Computed values

* Sc4Rh2In5 (#10): r²SCAN electric field gradient (EFG) Vzz at rhodium nuclei 10.3 ×10²¹ V/m², quadrupole asymmetry parameter for rhodium 0.58
* Zr2InGa2 (#127): r²SCAN electric field gradient (EFG) Vzz at zirconium nuclei 6.36 ×10²¹ V/m², quadrupole asymmetry parameter for zirconium 0.88, magnitude of CQ(Zr) 27.1 MHz, highest NQR transition frequency for Zr 7.30 MHz, electric field gradient (EFG) Vzz at indium nuclei -3.01 ×10²¹ V/m², quadrupole asymmetry parameter for indium 0.00
* Ni2CuGa2 (#127): r²SCAN electric field gradient (EFG) Vzz at nickel nuclei -1.49 ×10²¹ V/m², quadrupole asymmetry parameter for nickel 0.57, magnitude of CQ(Ni) 5.82 MHz, highest NQR transition frequency for Ni 3.07 MHz, electric field gradient (EFG) Vzz at copper nuclei -0.96 ×10²¹ V/m², quadrupole asymmetry parameter for copper 0.00
* Y2Rh3CuGe4 (#115): r²SCAN electric field gradient (EFG) Vzz at yttrium nuclei 3.34 ×10²¹ V/m², quadrupole asymmetry parameter for yttrium 0.41, electric field gradient (EFG) Vzz at copper nuclei 2.11 ×10²¹ V/m², quadrupole asymmetry parameter for copper 0.00, magnitude of CQ(Cu) 11.2 MHz, highest NQR transition frequency for Cu 5.61 MHz
* Y3Mg3PdAu2 (P-62m): r²SCAN electric field gradient (EFG) Vzz at palladium nuclei 1.21 ×10²¹ V/m², quadrupole asymmetry parameter for palladium 0.00, magnitude of CQ(Pd) 19.3 MHz, highest NQR transition frequency for Pd 5.80 MHz
* YSc2MgPt2 (#164): r²SCAN electric field gradient (EFG) Vzz at magnesium nuclei -0.60 ×10²¹ V/m², quadrupole asymmetry parameter for magnesium 0.00, magnitude of CQ(Mg) 2.88 MHz, highest NQR transition frequency for Mg 0.864 MHz
* Ru4RhAl5 (P4/mmm): r²SCAN electric field gradient (EFG) Vzz at rhodium nuclei -2.28 ×10²¹ V/m², quadrupole asymmetry parameter for rhodium 0.00
* MnRh5Pd2 (#139): r²SCAN electric field gradient (EFG) Vzz at manganese nuclei -0.07 ×10²¹ V/m², quadrupole asymmetry parameter for manganese 0.14, magnitude of CQ(Mn) 0.537 MHz, highest NQR transition frequency for Mn 0.161 MHz, electric field gradient (EFG) Vzz at palladium nuclei 0.75 ×10²¹ V/m², quadrupole asymmetry parameter for palladium 0.88
* YIr12B6 (#166): r²SCAN electric field gradient (EFG) Vzz at yttrium nuclei -7.71 ×10²¹ V/m², quadrupole asymmetry parameter for yttrium 0.00, electric field gradient (EFG) Vzz at boron nuclei -0.58 ×10²¹ V/m², quadrupole asymmetry parameter for boron 0.88, magnitude of CQ(B) 0.569 MHz, highest NQR transition frequency for B 0.320 MHz
* Ta2Fe3Ir (#194): r²SCAN electric field gradient (EFG) Vzz at tantalum nuclei 5.82 ×10²¹ V/m², quadrupole asymmetry parameter for tantalum 0.00, magnitude of CQ(Ta) 446 MHz, highest NQR transition frequency for Ta 95.7 MHz, electric field gradient (EFG) Vzz at iron nuclei 3.65 ×10²¹ V/m², quadrupole asymmetry parameter for iron 0.60
* Cs2W3O9(TeO3) (P63): r²SCAN electric field gradient (EFG) Vzz at tungsten nuclei 14.8 ×10²¹ V/m², quadrupole asymmetry parameter for tungsten 0.33, electric field gradient (EFG) Vzz at tellurium nuclei -49.7 ×10²¹ V/m², quadrupole asymmetry parameter for tellurium 0.00
* LaMgAg4In2 (#166): r²SCAN electric field gradient (EFG) Vzz at lanthanum nuclei -0.85 ×10²¹ V/m², quadrupole asymmetry parameter for lanthanum 0.00, magnitude of CQ(La) 4.23 MHz, highest NQR transition frequency for La 0.906 MHz, electric field gradient (EFG) Vzz at magnesium nuclei 0.44 ×10²¹ V/m², quadrupole asymmetry parameter for magnesium 0.00